Computed values

Within PBEsol, Mg5PrLu2 in I4/mmm is found to have a maximum local spin moment of 2.088 μB.

Within r²SCAN, V3Mn4Ga in Pmmm (remark: doubtful; without LO-TO splitting) is found to have a top zone-centre optical mode of 286 1/cm.

Within PBEsol+DMFT, InCoTiSc in P4mm, no. 99 is found to have a largest long-lived d-shell local moment in the paramagnetic state of 0.304 μB, a largest unscreened (instantaneous) d-shell local moment of 1.637 μB and a mass enhancement m*/m of 1.265.

Mn2CdGeO6 in R3, no. 146 was studied in PET-OMat-S (machine-learned potential), where its elastic stiffness constant C44 equals 41.75 GPa, its VRH Poisson's ratio equals 0.325, its polycrystalline P-wave velocity equals 6.183 km s⁻¹, its polycrystalline transverse sound velocity equals 3.145 km s⁻¹ and its Debye temperature from elastic constants equals 467.5 K.